Calculated properties

## Cu4MnSc [F-43m, cubic]
r²SCAN results
Bader partial charge averaged over Sc sites: 1.57 e
Bader partial charge averaged over Mn sites: 0.46 e
Bader partial charge averaged over Cu sites: -0.51 e

## GaPt2Ge [P2_1/m, monoclinic]
r²SCAN results
small-sphere absorption in water over the 400–700 nm range: 11 μm²/μm³
small-sphere absorption in water over the 700–1350 nm range: 4.3 μm²/μm³

## CoNi2InB [P4/mmm]
r²SCAN results
ρλ figure of merit along the worst transport axis: 26.9 ×10⁻¹⁶ Ω m²

## Ga2ZnNiSc4 [R-3m, rhombohedral]
r²SCAN results
11 component of the elastic stiffness tensor in Voigt notation: 170 GPa
12 component of the elastic stiffness tensor in Voigt notation: 62.4 GPa
13 component of the elastic stiffness tensor in Voigt notation: 44.5 GPa
33 component of the elastic stiffness tensor in Voigt notation: 191 GPa
44 component of the elastic stiffness tensor in Voigt notation: 43.6 GPa
14 component of the elastic stiffness tensor in Voigt notation: -16.6 GPa

## Li2ThP2 [P-3m1]
r²SCAN results
Th 6d orbital occupancy per atom: 2.5
Th 5f orbital occupancy per atom: 0.6
DOS-weighted average of E − E_VBM over occupied Th 5f states: -0.84 eV
P 3p orbital occupancy per atom: 4.2
DOS-weighted average of E − E_VBM over occupied P 3p states: -1.34 eV

## YTlO3 [R-3, rhombohedral]
r²SCAN results
electron effective mass m*: 0.41 m_0

## V2NbBaO8 [C2/m, monoclinic]
HSE results
largest absolute integrated magnetization in any V atomic sphere: 0.26 μB
largest absolute integrated magnetization in any Nb atomic sphere: 0.22 μB

## ZnAu3Cu4 [Immm, orthorhombic]
r²SCAN results
DOS at EF with SOC: 0.28 per eV per atom